Calculated properties

DFT-r2SCAN gives CaIr3Si2 (Imma) a width of the photon-energy range with hyperbolic dispersion of 0.12 eV.